We ran r²SCAN+rVV10 on the reaction C=C + HBr → C(Br)-CH of one molecule with one C=C bond in hydrogenated amorphous carbon (a-C:H) with 36% H (modelled as C96H54) (at one 1.37 Å bond picked for a low product, with the attacked C bonded to 1 H and 2 C, and the double bond's other C to 3 C at angles of 108° and 127° to the bond, in the product) (remark: the glass is a bond-switching model) and found that its distance from the attacked C to the double bond's other C is 1.61 Å, its distance from the molecule-derived Br to the attacked C site is 2.01 Å, its Br–H distance (Br from the molecule, H the transferred atom) is 3.60 Å and its distance from the double bond's other C to the transferred H is 1.07 Å.